Crystal, Symmetry, Case, Functional, Remark, Result
Ti2Fe2Co2AlGa, "P-4m2, No. 115", -, r2SCAN, -, shear modulus (Hill average) 143.0 GPa; Young's modulus (Hill average) 349.6 GPa; elastic constant C11 402.2 GPa; elastic constant C12 107.9 GPa; elastic constant C13 119.2 GPa
C10H10Au2Cl2N2S2, "P-1, No. 2", -, r2SCAN+rVV10, doubtful, mean electron effective mass 3.74 m_e
Zr2Ti2CN3, R3m, -1.2% uniaxial strain along [0001], PBEsol, -, volume 11 Å³/atom
Hf3SSe5, P31m, -, vdW-DF2, -, lowest optical phonon at the zone centre (negative if imaginary) 43.56 cm⁻¹
MgCd5S4Te2, P3m1, -, BEEF-vdW, -, shear modulus (Hill average) 13.72 GPa; Young's modulus (Hill average) 37.16 GPa; elastic constant C11 60.78 GPa; elastic constant C12 34.88 GPa; elastic constant C13 29.52 GPa; elastic constant C33 71.61 GPa
U2OsC2, I4/mmm, +3.6% biaxial strain in the (001) plane, r2SCAN, doubtful, "spin polarisation near the Fermi level 59.25 %; energy relative to the unstrained cell 40.10 meV/atom; mean in-plane stress, positive in tension 9.923 GPa"
Ta2P, "I4/mcm, No. 140", -, PET-MAD-S 1.6 (machine-learned potential), -, bulk modulus 195 GPa
L10 PdHg, -, "+4.5% shear, axes [100] and [001]", LDA (VWN), -, density of states within about 0.2 eV of the Fermi level 0.275 states/eV per atom; mean Fermi velocity 9.668 10⁵ m/s
cadmium silicon phosphide (CdSiP2), "I-42d, No. 122", -1.6% axial strain in the [110] direction, HSE06, -, mean electron effective mass 0.32 m_e
Sr2Rh2GeSi, P4mm, "-3% biaxial strain in the (001) plane, other dimensions held", r2SCAN, doubtful, energy relative to the unstrained cell 24.77 meV/atom
Zn3SSe2, P3m1, -, HSE12, -, theoretical band gap 2.9 eV
TaAg8, "I4/mmm, No. 139", ε_biax = +1.6% in the (001) plane, PBEsol, -, lattice constant a 8.967 Å; lattice constant c 3.771 Å; density 11.43 g/cm³; mean distance to the nearest neighbour 2.818 Å; shortest distance from Ag to its first shell of neighbours 2.811 Å; longest distance from Ag to its first shell of neighbours 3.014 Å